Crystal	Case	Functional	Remark	Result
surface-hydroxylated (-111)-oriented monoclinic HfO₂ carrying 2.3 terminally bound and 2.3 bridged OH per nm²	reaction [C6H5N]H* + Ru(EtCp)2 → [C6H5N]Ru(EtCp)* + EtCpH (Ru(EtCp)2 = bis(ethylcyclopentadienyl)ruthenium) at a full inhibitor layer of aniline (bound by aniline + OH* → C6H6N* + H2O; 4.6 per nm²), 1.31 nm² surface unit cell	optB88-vdW//r²SCAN+rVV10	not checked against measurements; from a constrained structure, not a true saddle	transition-state energy (relative to the separated reactants) 9.91 eV; activation barrier (from the adsorbed state) 10.70 eV
bare tungsten(110)	reaction HfCl4 → HfCl3* + Cl* at a full inhibitor layer of octylphosphonic acid (bound by OctPO3H2 → PC8H18O3* + ½ H2; 5.4 per nm²), 1.48 nm² surface unit cell	optB88-vdW//r²SCAN+rVV10	not checked against measurements; a higher saddle may lie on the way; from a constrained structure, not a true saddle; includes a rearrangement of the surface; the inhibitors move aside, over an unknown barrier	transition-state energy (relative to the separated reactants) 1.93 eV; activation barrier (from the adsorbed state) 2.58 eV; shift of the transition-state energy by the inhibitor (inhibited less uninhibited surface, each at its best site) 4.37 eV
bare ruthenium(0001)	reaction Ru(tmm)(CO)3 → Ru(tmm)(CO)2* + CO* (Ru(tmm)(CO)3 = tricarbonyl(trimethylenemethane)ruthenium) at a full inhibitor layer of 1,3-diisopropylimidazol-2-ylidene (bound by IiPr → C9H15N2* + ½ H2; 1.9 per nm²), 1.57 nm² surface unit cell	rev-vdW-DF2//r²SCAN+rVV10	not checked against measurements; a higher saddle may lie on the way; a spectator ligand has slipped on or left its metal; from a constrained structure, not a true saddle; the inhibitors move aside, over an unknown barrier	transition-state energy (relative to the separated reactants) 1.48 eV; activation barrier (from the adsorbed state) 1.86 eV; shift of the transition-state energy by the inhibitor (inhibited less uninhibited surface, each at its best site) 4.82 eV
clean TiN(100) surface	reaction Mo(CO)6 → Mo(CO)5* + CO* at a full inhibitor layer of ethanol (bound by EtOH → C2H5O* + ½ H2; 6.7 per nm²), less one molecule per cell,, 1.78 nm² surface unit cell	r²SCAN+rVV10	not checked against measurements	transition-state energy (relative to the separated reactants) 0.64 eV; activation barrier (from the adsorbed state) 1.21 eV; shift of the transition-state energy by the inhibitor (inhibited less uninhibited surface, each at its best site) 1.73 eV
bare copper(111)	reaction HfCp(OMe)3 → Hf(C5H5)(OMe)2* + OMe* (HfCp(OMe)3 = (cyclopentadienyl)trimethoxohafnium) at a full inhibitor layer of aniline (bound by aniline → C6H6N* + ½ H2; 5.4 per nm²), 1.48 nm² surface unit cell	rev-vdW-DF2//r²SCAN+rVV10	not checked against measurements; a structure isn't fully relaxed; a surface atom is drawn up, over an unknown barrier; from a constrained structure, not a true saddle	transition-state energy (relative to the separated reactants) 2.67 eV; activation barrier (from the adsorbed state) 3.13 eV; shift of the transition-state energy by the inhibitor (inhibited less uninhibited surface, each at its best site) 2.84 eV
amorphous SiO2 with 4.1 OH per nm²	reaction O-[C3H9Si]* + Si(OH)(OtBu)3 → O-Si(OtBu)3* + [C3H9Si]OH (Si(OH)(OtBu)3 = tris(tert-butoxy)(hydroxy)silane) at a full inhibitor layer of (dimethylamino)trimethylsilane (bound by SiMe3(NMe2) + H* → SiC3H9* + C2H7N; 2.8 per nm²), less one molecule per cell,, 1.45 nm² cell	r²SCAN+rVV10	not checked against measurements; a higher saddle may lie on the way; one patch of a glass that a learned potential made; the slab has a lower form	transition-state energy (relative to the separated reactants) 2.42 eV; activation barrier (from the adsorbed state) 3.35 eV